Simulation summary

DD-PBE0 on HSE06 geometries predicts that a pair made of a single vacancy and Li in an interstitial position in silicon (charge +1, spin 1, about Cs symmetry, nucleus: Si with 4 Si at 2.35 to 2.36 Å, 3.66 Å from the atom with the most spin, mean of 2 alike) has a spin-up minus spin-down electron count in the atom's Voronoi cell of 0.034 electrons.